At the HISS level, interstitial hydrogen in amorphous indium gallium zinc oxide (In:Ga:Zn = 2:1:1) (EF − E_CBM = 0, Δμ = 0 with respect to ½H2) (remark: a learned potential made the glass; not checked against measurements) shows a σEf at the most stable site, over samples, q = +1 of 0.17 eV and a standard deviation σ over samples of the formation energy E_f(q = -1) at each sample's most stable site, with q = -1 limited to hydride geometries of 0.18 eV.

At the r2SCAN+rVV10 level, CF4 adsorbed on the clean m-HfO2(-111) surface (molecularly adsorbed at 0.76 per nm²) shows a net Bader charge of the adsorbate of -0.02 e and an E_vac(after adsorption) − E_vac(before adsorption) of -0.27 eV.

At the r2SCAN+rVV10 level, the reaction N(surface) + 3 HCl(g) → 3 Cl(surface) + NH3(g) on initially clean (10-10) surface of GaN after 1.0 N per nm² have each been replaced by 3 Cl (0.99 nm^2 surface supercell) (remark: not checked against measurements) shows a mean differential reaction energy over the range from zero to this coverage of -4.65 eV.

According to PBEsol, polar orthorhombic (Pca21) Hf0.5Zr0.5O2 with Co on 3.12% of the cation sites and compensating vacancies on 1.56% of the O sites (stress-free, one quasi-random Zr16Hf15CoO63 cell) has a tr(ε^S)/3 (static, relative) of 24.3, a long-axis (a) static dielectric constant, strain-clamped of 21.3, a strain-clamped static dielectric constant εbb of 26.2 and a static dielectric constant along the polar c axis at fixed strain of 25.4.

At the optB88-vdW//rev-vdW-DF2 level, the reaction TaF5* + SiI3* → TaF4* + SiFI3* on the Si-terminated TaSi2(10-12) surface (remark: the same calculation in rev-vdW-DF2 missed its lab check; further bonds break past the saddle) shows a reaction barrier referenced to the separately adsorbed reactants of 0.67 eV.

According to HSE06 on r2SCAN geometries, an In atom (bonded to 5 O; 3.76 Å from the defect) at an O vacancy holding one H (charge -1; as H on metal; the missing O was bonded to 2 In and 1 Ga; nearest metals Ga at 1.9 Å, In at 2.0 Å, In at 3.1 Å, Zn at 3.1 Å and In at 3.8 Å) in reduced-density amorphous InGaZnO4 (ρ = 4.75 g cm⁻³) (remark: such values missed their lab check, which had only other elements; a learned potential made the glass; it may ionize in a larger cell; metals trap two of the electrons, and in HSE06 such forms are almost never as stable as charge +1) has a ¹¹⁵In quadrupolar coupling constant C_Q of -138 MHz.

At the PBEsol level, Fe-doped tetragonal (P42/nmc) ZrO2 with Fe on 6.25% of cation sites and compensating vacancies on 1.56% of O sites (fully relaxed, single Zr30Fe2O63 SQS) (remark: the same calculation in r2SCAN+rVV10 missed its lab check; the cell is held, and may deform if free) shows a tr(ε^S)/3 (static, relative) of 50.5, a lowest principal static dielectric constant at constant strain of 21.3, an intermediate principal static dielectric constant (strain-clamped) of 60.9 and a highest principal static k value at fixed strain of 69.3.

At the r2SCAN level, a H interstitial next to a vacant Ge site in α-quartz germanium dioxide (P3_121) (minimum-energy configuration at every charge state) (remark: not checked against measurements) shows a relaxation volume of the defect with charge 0 of -11.8 Å³.

At the B2GP-PLYP-D3(BJ)//ωB97X-D3(BJ) level, the gas-phase dissociation In(OEt) → In + OEt (remark: not checked against measurements; a structure keeps a stray imaginary mode) shows a bond dissociation energy (BDE) at 0 K of 3.48 eV.

According to r2SCAN+rVV10, CF4 adsorbed on bare Ta(110) (coverage 0.81 per nm², intact) (remark: this method missed its lab check; the program warned about an electronic state) has a ΔE_ads (negative means binding) of -0.18 eV.

According to r2SCAN+rVV10, the reaction Ru(tmm)(CO)3 → Ru(tmm)(CO)2* + CO (Ru(tmm)(CO)3 = tricarbonyl(trimethylenemethane)ruthenium) at a full inhibitor layer of tris(dimethylamino)(methyl)silane (bound by SiMe(NMe2)3 + H* → SiC5H15N2* + C2H7N; 1.4 per nm²), less one molecule per cell, on a-SiO2 with an OH site density of 4.1 sites/nm² (simulation cell cross-section 1.45 nm²) (remark: not checked against measurements; an unconfirmed saddle; one patch of a glass that a learned potential made; the slab has a lower form) has a transition-state energy referenced to the reactants at infinite separation of 1.10 eV, a surface reaction barrier starting from the adsorbed state of 1.90 eV and an inhibitor-induced shift in transition-state energy (inhibited minus uninhibited surface, each at its best site) of 0.07 eV.

According to B2GP-PLYP-D3(BJ)//ωB97X-D3(BJ), the gas-phase dissociative electron attachment e⁻ + MnCp(NH2) → Mn(NH2)⁻ + Cp (remark: not checked against measurements) has an Eth (thermochemical, 0 K) of 2.59 eV.

At the r2SCAN+rVV10//rev-vdW-DF2 level, CHC/RhAl(110) with mixed Al/Rh termination (remark: the same calculation in rev-vdW-DF2 missed its lab check) shows a formation energy (reference species: CH4(g), H2(g)) of 3.29 eV.

According to HSE06 on r2SCAN geometries, an In atom (bonded to 6 O; 3.95 Å from the defect) at interstitial H (charge -1; as H on metal; nearest metals In at 1.9 Å, In at 1.9 Å, In at 2.8 Å, In at 3.0 Å and In at 3.3 Å) in non-crystalline In-Ga oxide of metal composition In:Ga = 2:1 (remark: such values missed their lab check, which had only other elements; a learned potential made the glass; usually not the lowest form at this charge; includes a lasting rearrangement of the glass) has a ¹¹⁵In quadrupolar coupling constant C_Q of 217 MHz.

According to r2SCAN+rVV10//rev-vdW-DF2, the reaction RuI2* → RuI* + I* on Ru/Si-terminated CsCl-type RuSi(110) (remark: this method puts whole depositions too far uphill) has a reaction energy E_rxn, non-interacting separate adsorbates of 0.43 eV.

According to r2SCAN with semicore states, a Ga atom (bonded to 4 O at 1.81 to 1.88 Å) (the higher in coupling of 2 such) in amorphous In-Ga-Zn oxide (In:Ga:Zn = 3:2:1) (defect-free, quenched sample 2) (remark: such values missed their lab check; a learned potential made the glass) has a ⁷¹Ga quadrupolar coupling constant C_Q of 30.5 MHz.

At the PBE0-D3(BJ)/SMD//B3LYP-D4 with 12 explicit outer waters level, the reaction of [Fe(H2O)6]²⁺ with C3H3N2⁻ in water to give [Fe(C3H4N2)(OH)(H2O)4]⁺ and H2O (ligand, in any protonation state: imidazole) (remark: the same calculation in ωB97M-V/SMD missed its lab check; the method's mean absolute error on like measurements is 2.2 log units) shows a decadic logarithm of the complexation constant at 25 °C of 10.9.

At the r2SCAN ΔSCF on r2SCAN+rVV10 geometries level, a surface Ti atom (bonded to 5 N, and to Cl of the adsorbate; 0.1 Å above the adsorbate-free surface's top heavy atom) beside the adsorbed product of the step HfCl4 → HfCl3* + Cl* on clean TiN(100) slab (coverage 0.86 × 10¹⁴ cm⁻²) (remark: its lab check passed, but had no case like this; the program warned about the relaxation's electronic state; its calibration, in a metal, may not carry over; the product may have lower forms) shows a Ti 2p3/2 core-level binding energy relative to EF (calibrated against one experimental peak) of 455.26 eV.

At the RPBE level, an isolated N adatom on Ag(111) (remark: the same calculation in r2SCAN+rVV10 missed its lab check on barriers) shows a minimum activation energy for surface diffusion by hopping of 0.286 eV.

According to HSE06 on r2SCAN+rVV10 geometries, anatase TiO2 with 1 Zn for Ti and 1 O vacancy in 8 formula units (lowest arrangement found, stress-free) (remark: the same calculation in r2SCAN+rVV10 missed its lab check; these methods wrongly put other TiO2 phases below rutile) has an E_rel (rutile reference) of -84.3 meV per formula unit.

At the harmonic transition-state theory on optB88-vdW//rev-vdW-DF2 level, Ru(C2H5)Cl3(a) + H(a) → RuCl3(a) + C2H6(a) on RuAl(100) (Al-terminated) (remark: the same calculation in rev-vdW-DF2 missed its lab check on barriers; a bond is so stretched that an adsorbate may be little more than its pieces) shows a lg(k_rev/s⁻¹) at 300 °C, site-normalised, unit coverages of 8.2.

According to HSE06 on r2SCAN+rVV10 geometries, anatase TiO2 with 1 Sc for Ti and 1 V for Ti in 16 formula units (lowest arrangement found, stress-free, space group P1) (remark: not checked against measurements) has a computed electronic band gap of 3.44 eV.

At the r2SCAN+rVV10 level, w-GaN:Dy with Dy at 8.33% of cation sites (stress-free, single Ga44Dy4N48 special quasirandom structure, lowest-barrier path found without constraints for polarization reversal in 48 formula units) (remark: 4f levels left out) shows a cell volume per cation at the saddle point of 24.16 Å³, a transition-state c/a ratio of 1.643 and a computed electronic band gap (at the transition state) of 2.13 eV.

According to RPBE//rev-vdW-DF2, CH2NH* dissociation to CHNH* + H* over Si-terminated HfSi(210) (lattice constants b < c < a) has an activation barrier relative to the adsorbed reactant of 0.81 eV and an apparent activation barrier, referenced to the gas-phase reactant of -0.23 eV.